crystal & space group & case & method & result \\
\hline
Mg2PtPd & Fm-3m, no. 225 & +0.5% uniaxial strain along [111] & LDA & density of states within about 0.2 eV of the Fermi energy 0.356 states/eV per atom; average Fermi velocity 7.952 10⁵ m/s \\
NdAuAl & P63/mmc, no. 194 & - & PBE & density of states within about 0.2 eV of the Fermi energy 2.598 states/eV per atom; degree of spin polarisation around E_F 76.22 %; maximum atom-resolved spin moment 3.519 Bohr magnetons \\
Nb2CSi & R-3m, no. 166 & - & LDA & density of states within about 0.2 eV of the Fermi energy 0.654 states/eV per atom; average Fermi velocity 4.770 10⁵ m/s \\
HgBi3 & Pm-3m, no. 221 & - & LDA & density of states within about 0.2 eV of the Fermi energy 0.634 states/eV per atom \\